DFT results

Calculations on an ordered monolayer of the carboxylic acid C12H24O2 (R-COOH → RCOO* + ½ H2, R = undecyl) on unmodified RuAl (110) surface (surface density 5.32 molecules per nm², 2 in each cell) with r²SCAN+rVV10 on rev-vdW-DF2 geometries (remark: not checked against measurements; r2SCAN+rVV10's magnetism here may be an artefact) yield a per-molecule reaction energy ΔE_r (from the uncoated surface and gaseous reactant, ΔE_r < 0 favorable) of -2.30 eV and a WF of the uncoated surface of 4.81 eV.
Calculations on an ordered monolayer of the carboxylic acid C7H6O2 (R-COOH → RCOO* + ½ H2, R = phenyl) on unmodified ZrN (100) surface (surface density 3.82 molecules per nm², 2 in each cell) with BEEF-vdW on rev-vdW-DF2 geometries (remark: not checked against measurements) yield a per-molecule reaction energy ΔE_r (from the uncoated surface and gaseous reactant, ΔE_r < 0 favorable) of -3.10 eV and a WF of the uncoated surface of 2.71 eV.